First-principles data

crystal, space group, system, functional, remark, result
LuNi0.75Co0.25O3, Pnma, random alloy, r2SCAN+U, -, mean nearest neighbour distances (Ni–O) 1.96 Å; mean nearest neighbour distances (Co–O) 1.93 Å
titanium aluminum carbide 312 MAX phase, -, "(10-10) slab, half a plane of TiAl termination above TiC", DFT (r2SCAN), -, work function 4.20 eV
β-Si3N4, P63/m, Al on Si's site next to C on Si's site, hybrid DFT (HSE06), shallow levels aren't counted, lowest stable charge -3 e
diamond-cubic Ge, Fd-3m, S on Ge's site next to interstitial O, hybrid DFT (HSE06), -, net spin moment (charge +2) 0 μB; net spin moment (charge +1) 1 μB; net spin moment (charge 0) 0 μB
alpha-GeSe, Pnma, N on Se's site, hybrid DFT (HSE06), -, zero phonon line (electron capture at charge 0) 1.17 eV; relaxation energy (electron capture at charge 0) 0.35 eV; mean phonon energy (electron capture at charge 0) 36 meV; lower bound on the Huang Rhys factor (electron capture at charge 0) 9.7; classical barrier to nonradiative capture (electron capture at charge 0) 0.49 eV; emission peak if radiative (electron capture at charge 0) 0.82 eV
AlInAu2Te4, I-4, "(102) slab, Te termination above Au2InAlTe3 and, on the other side, Au2InAlTe3 termination above Te", r2SCAN+rVV10, -, mean surface energy 0.34 J/m²; mean tensile surface stress averaged over directions 0.4 N/m
NiPtF2, R-3m, "(01-111) surface, ending in half a plane of Pt over F", r2SCAN+rVV10, -, moment within spheres of topmost atoms (Pt) 0.37 μB; moment within spheres of topmost atoms (Ni) 1.65 μB
monoclinic hafnium dioxide, P2_1/c, Al–Al defect pair (Al_Hf–Al_Hf), hybrid DFT (HSE06), the host may rearrange around Al_Hf–Al_Hf(+2); a lower state of Al_Hf–Al_Hf(+2) may be missing, net spin moment (charge +2) 2 μB
hexagonal zinc(II) selenide, -, "V_Zn migration, ion charge: 2, path: the easiest", r2SCAN on a learned potential's paths, -, migration barrier 1.26 eV
C13H14Cl2N2Pb, P2_1/m, -, r2SCAN+rVV10, -, formation energy -0.17 eV per atom
V2NiS4, C2/m, "(40-1) slab, S termination above V", DFT (r2SCAN), -, moment within spheres of topmost atoms (V) 1.29 μB; moment within spheres of topmost atoms (Ni) 1.07 μB
zincblende beryllium selenide, F-43m, H interstitial (H_i), hybrid DFT (HSE06), -, transition level above valence band (+1/-1) 1.71 eV; transition level below conduction band (+1/-1) 1.79 eV